DFT results

crystal & symmetry & case & theory & remark & formation energy [eV] & measured \\
\hline
monoclinic nickel thiophosphate & C2/m & neutral Ni vacancy defect, 30-atom cell, from the pure elements & r2SCAN+rVV10 & doubtful: it includes the strain energy of another functional's geometry & 2.54 & - \\
layered Li2MnO3 & C2/m & neutral O vacancy (site 2 of 2), 36-atom cell, from the pure elements & PBEsol & - & 3.60 & - \\
hexagonal VMoN₂ & P6₃/mmc & neutral vanadium vacancy defect, 32-atom cell, from the pure elements & r2SCAN & doubtful: it includes the strain energy of another functional's geometry & 4.56 & - \\
Os4Cd3Si3 & C2/m & neutral Cd vacancy (next to 4 Cd and 8 Os), 30-atom cell, from the pure elements & PET-MAD-S 1.6 (machine-learned potential) & - & 0.56 & - \\
BiSb₃Te₆ & - & neutral Sb vacancy defect (site 2 of 3) in a sheet, 20-atom cell, from the pure elements & AM05 & doubtful: it includes the strain energy of another functional's geometry & 2.19 & - \\
tellurium-I & - & neutral single vacancy, 27-atom cell, from the pure elements & SevenNet-l3i5 (machine-learned potential) & - & 0.35 & Te (P3121): vacancy formation energy = 0.8 eV (single crystal, approximate, from quenched-in acceptor concentration attributed to vacancies, quenching) \\
monoclinic Zr₄TiC₅ & C2/m & neutral Zr vacancy defect (site 1 of 2), 30-atom cell, from the pure elements & PBEsol & - & 9.48 & - \\
tetragonal MgTaNbO₆ & P4₂nm & neutral O vacancy defect (site 2 of 3), 36-atom cell, from the pure elements & PW91 & doubtful: it includes the strain energy of another functional's geometry & 6.23 & - \\
trigonal Ti₃Co₃Ge₂Si & P3 & neutral Ge vacancy defect (next to 3 Co and 6 Ti), 27-atom cell, from the pure elements & vdW-DF-cx & doubtful: it includes the strain energy of another functional's geometry & 2.93 & - \\
monoclinic HfSnS₂Se₂ & P2/m & neutral Se vacancy defect, under +0.5% of biaxial strain in the (100) plane, 24-atom cell, from the pure elements & PET-MAD-S 1.6 (machine-learned potential) & doubtful: it includes the strain energy of another functional's geometry & 1.70 & - \\
trigonal TaMoN₂ & P3m1 & neutral interstitial H atom, 32-atom cell, from the pure elements & PBEsol & - & 1.78 & - \\
rhombohedral InGaAl₂Se₆ & R3 & neutral In interstitial, 30-atom cell, from the pure elements & PBE+D3(BJ) & doubtful: it includes the strain energy of another functional's geometry & 1.30 & - \\
trigonal magnesium silicon nitride & P3m1 & neutral Mg vacancy defect, 36-atom cell, from the pure elements & SevenNet-0 (machine-learned potential) & - & 5.17 & - \\
tetragonal bismuth oxytelluride & I4/mmm & neutral Te interstitial, 25-atom cell, from the pure elements & PBE & - & 3.24 & - \\
trigonal WNbS₃Te & P3m1 & neutral S vacancy defect (site 2 of 3), 24-atom cell, from the pure elements & LDA & doubtful: it includes the strain energy of another functional's geometry & 4.14 & - \\
orthorhombic Hf₂WTiO₈ & Cmmm & neutral Hf vacancy defect, 24-atom cell, from the pure elements & LDA & doubtful & 5.63 & - \\
tetragonal Ti₂CN & P4/mmm & neutral Ti vacancy defect (next to 4 C and 2 N), 32-atom cell, from the pure elements & PBE & - & 6.32 & - \\
orthorhombic MgZnO₂ & Pmc2₁ & neutral interstitial H atom, 32-atom cell, from the pure elements & PET-OMat-S (machine-learned potential) & - & 1.51 & - \\
trigonal CdHgS₂ & P3m1 & neutral S vacancy defect (site 5 of 6), 36-atom cell, from the pure elements & PBEsol & - & 2.07 & - \\
rhombohedral CoNiSi₄ & R-3m & neutral interstitial H atom, 24-atom cell, from the pure elements & PBE & doubtful: it includes the strain energy of another functional's geometry & 1.25 & - \\
monoclinic MgCdZn₂S₄ & Pm & neutral S vacancy defect (next to 1 Cd, 2 Mg and 1 Zn), 32-atom cell, from the pure elements & PBE & - & 3.30 & - \\
cubic zirconium mononitride & - & neutral Zr vacancy defect, 54-atom cell, Zr-rich & PET-OMat-S (machine-learned potential) & - & 2.69 & - \\
In5GaN6 & P3m1 & neutral N vacancy (site 6 of 6), 36-atom cell, from the pure elements & PBEsol & - & 1.81 & - \\
MgSn3O4 & P21/m & neutral Sn vacancy (site 3 of 3), 32-atom cell, from the pure elements & SevenNet-0+D3(BJ) (machine-learned potential) & - & 0.87 & - \\